DFT results

PBE gives HfZrO4 (space group P-4m2) (-1% biaxial strain in the (001) plane) a lowest zone-center optical phonon frequency (negative if imaginary) of 79.90 cm⁻¹.
MACE-MPA-0 (machine-learned potential) predicts that WNbCSi (space group R3m) has a lowest zone-center optical phonon frequency (negative if imaginary) of 96.93 cm⁻¹.